r2SCAN meta-GGA run on Na2SnCl5F (space group Cm) finished: formation energy per atom = -1.8 eV per atom
DFT-LDA run on Al3AuZr3Si2 (space group P-62m) finished: formation energy per atom = -0.7 eV per atom
r²SCAN+D4 run on ordered ZnSe0.5Te0.5 (space group R3m) (remark: doubtful: it includes the strain energy of another functional's geometry) finished: formation energy per atom = -0.7 eV per atom
PET-OMat-S (machine-learned potential) run on AlZnCu4Zr2 (space group P-3m1) finished: formation energy per atom = -0.3 eV per atom
r²SCAN-L run on W3Ti3Ge2Si (space group P-62m) finished: formation energy per atom = -0.4 eV per atom
SCAN run on CdCa2P2 (space group P3m1) finished: formation energy per atom = -1.0 eV per atom
GGA-PBEsol run on Cu2AgHf3 (space group P4/mmm) finished: formation energy per atom = -0.1 eV per atom
WC run on Rb2TaSBr5 (space group I4mm) (remark: doubtful: it includes the strain energy of another functional's geometry) finished: formation energy per atom = -1.4 eV per atom
WC run on GaTiZr4 (space group P4/mmm) (remark: doubtful: it includes the strain energy of another functional's geometry) finished: formation energy per atom = -0.1 eV per atom
r2SCAN meta-GGA run on Mn4Fe3Ni (space group P4/mmm) finished: formation energy per atom = 0.1 eV per atom
GGA-PBEsol run on Zr4Pt3HfN2 (space group Fmmm) finished: formation energy per atom = -0.6 eV per atom
SevenNet-0 (machine-learned potential) run on RhIrV (space group P63/mmc) finished: formation energy per atom = -0.4 eV per atom
SevenNet-0 (machine-learned potential) run on Ag2PdMg4 (space group R-3m) finished: formation energy per atom = -0.3 eV per atom
SevenNet-l3i5 (machine-learned potential) run on MoNbTa2C3 (space group R3m) finished: formation energy per atom = -0.4 eV per atom
SCAN run on LaTaNbIr2 (space group I-4m2) (remark: doubtful: it includes the strain energy of another functional's geometry) finished: formation energy per atom = -0.8 eV per atom
AM05 run on GaNaTe2 (space group I-42d) finished: formation energy per atom = -0.6 eV per atom
vdW-DF3-opt2 run on Ag2BiGaSe4 (space group I-4) finished: formation energy per atom = -0.2 eV per atom
LAK run on Cr5V3 (space group P4/mmm) (remark: doubtful: it includes the strain energy of another functional's geometry) finished: formation energy per atom = 0.3 eV per atom
GGA-PBEsol run on VMoF6 (space group R-3) finished: formation energy per atom = -2.5 eV per atom
MS-PBEl run on V2Sn (space group I4/mmm) finished: formation energy per atom = -0.1 eV per atom
PET-OMat-S (machine-learned potential) run on Ir4YSr (space group F-43m) finished: formation energy per atom = -0.5 eV per atom
HSE06 hybrid DFT run on NiPtIrTi (space group Pmmm) finished: formation energy per atom = -0.8 eV per atom
GGA-PBEsol run on Mn4C5 (space group I4/m) finished: formation energy per atom = 0.5 eV per atom
HSE06 hybrid DFT run on Au2In (space group Fd-3m) (remark: doubtful: it includes the strain energy of another functional's geometry) finished: formation energy per atom = -0.1 eV per atom